MoS$_{5}$SeW$_{2}$ (Cm) was studied in DFT (r2SCAN) (remark: doubtful), where its electron effective mass m* equals 0.64 m_0.

LiTaOsPb (F-43m) was studied in DFT (PBEsol), where its single-crystal elastic constant C44 equals 83.01 GPa, its Poisson's ratio (Voigt–Reuss–Hill average) equals 0.337, its isotropic aggregate V$_{P}$ equals 4.179 km/s, its S-wave velocity of the polycrystalline material equals 2.071 km/s and its elastic-constant Debye temperature T$_{D}$ equals 273.5 K.